Computed values

rutile O$_{2}$V(001) slab (P4$_{2}$/mnm), slab thickness = 7.0 Å by DFT (PBEsol) => E$_{vac}$ − E$_{F}$ 4.71 eV [experimental value: O2V (P21/c): work function = 4.81 eV]
NTa, (11$\bar{2}$0) surface slab, around 7 angstroms thick, outermost tantalum swapped out for tungsten by DFT (PBE) => E$_{vac}$ − E$_{F}$ 4.78 eV
HfVS4 (P2/m), sheet, 2 layers by DFT (PBE) => E$_{vac}$ − E$_{F}$ 5.96 eV
AgCuZn$_{2}$(110) slab (P4/mmm), slab thickness = 6.4 Å by PBE+D3 => E$_{vac}$ − E$_{F}$ 4.47 eV
RhRu(001) slab (C2/m), slab thickness = 8.2 Å by r2SCAN meta-GGA => E$_{vac}$ − E$_{F}$ 5.03 eV
GeSb2SeTe3, neutral Ge-on-Te antisite (next to 3 Ge and 3 Sb) in a sheet, 28-atom cell by DFT-LDA (remark: doubtful) => E$_{vac}$ − E$_{F}$ 5.26 eV
MoW$_{2}$(100) slab (C2/m), slab thickness = 9.5 Å by DFT (PBE) => E$_{vac}$ − E$_{F}$ 4.05 eV